First-principles data

silicon dicarbodiimide [Pn-3m, No. 224] | hybrid DFT (HSE06) | calculated minimum direct band gap: 5.56 eV
Ni3Ga4Al3 [Im-3m, No. 229] | DFT (r2SCAN) | mass density: 6.21 g cm⁻³ | E_hull (compound itself excluded from the hull): 60 meV per atom | cohesive energy Ec: 3.98 eV per atom | D(EF): 0.25 per eV per atom
ZrMoMn [Imma], (010) surface | DFT (r2SCAN) | surface energy: 2.31 J/m2
Tb2Ir2Hg(0 0 1) [C2/c, No. 15] | DFT (r2SCAN) | work function Φ: 3.26 eV
Bi3InNb12O36 [Cm, No. 8] | r²SCANh | net spin moment: 0.00 μB per atom
Zr2GaN(10-10) [P6_3/mmc, No. 194] | DFT (r2SCAN) | surface energy: 1.57 J/m2
LaCuGa3(1 1 0) [I4mm, No. 107] | DFT (r2SCAN) | surface energy: 1.24 J/m2
PtGa3(NO2)4(NO3)16 [C2, No. 5] | r²SCAN+rVV10 | E_f: -0.39 eV per atom
Rb3InSb2 [Ibam] | HSE06 with spin-orbit coupling | calculated energy gap: 1.10 eV
Sc3SeS3 [I4132], (100) surface | DFT (r2SCAN) | work function Φ: 3.57 eV
Sr2CdTeO6 [Fm-3m, No. 225] | r²SCAN+rVV10 | E_f: -2.19 eV per atom
BaMg28CdZn2O32 [I4/mmm, No. 139] | r²SCANh | E_f: -2.73 eV per atom